Calculated properties

Calculations on ScZrTiFe6 (I-4m2) with DFT-r2SCAN yield a largest atomic moment of 2.52 μB, a magnetisation of 0.93 T and a size of the spin polarisation at Fermi level of 14 %.
With DFT-r2SCAN, we obtain for La2CuO4 (Cmce) a largest atomic moment of 0.50 μB, a magnetisation of 0.00 T and a lead of parallel spins over the best other order of -99 meV per magnetic atom. In the lab, La2CuO4 (Cmce) shows an ordered moment of 0.5 μB (for Cu, neutron diffraction).
Calculations on Sc2HfSi (P42/n) with DFT-r2SCAN (remark: the magnetic order is undecided) yield a largest atomic moment of 0.06 μB, a magnetisation of 0.05 T, a size of the spin polarisation at Fermi level of 1 % and a lead of parallel spins over the best other order of 1 meV per magnetic atom.
With r²SCAN+U, we obtain for Ni3ZrO5 (P21/c) a largest atomic moment of 1.66 μB, a magnetisation of 0.00 T and a lead of parallel spins over the best other order of -91 meV per magnetic atom.
Calculations on Ti8Si (Fmmm) with DFT-r2SCAN yield a largest atomic moment of 0.68 μB, a magnetisation of 0.04 T, a size of the spin polarisation at Fermi level of 10 % and a lead of parallel spins over the best other order of -19 meV per magnetic atom.
Calculations on Y4B (Pmma) with DFT-r2SCAN (remark: the magnetic order is undecided) yield a largest atomic moment of 0.46 μB, a magnetisation of 0.21 T, a size of the spin polarisation at Fermi level of 4 % and a lead of parallel spins over the best other order of 0.0 meV per magnetic atom.
Calculations on Hf6Nb2Mn11 (P-6m2) with DFT-PBEsol (remark: the magnetic order is undecided) yield a largest atomic moment of 0.60 μB, a magnetisation of 0.15 T, a size of the spin polarisation at Fermi level of 36 % and a lead of parallel spins over the best other order of 1 meV per magnetic atom.
With DFT-r2SCAN, we obtain for LaFe4Al8 (I4/mmm) a largest atomic moment of 2.22 μB, a magnetisation of 0.00 T, a size of the spin polarisation at Fermi level of 0.00 % and a lead of parallel spins over the best other order of -6 meV per magnetic atom.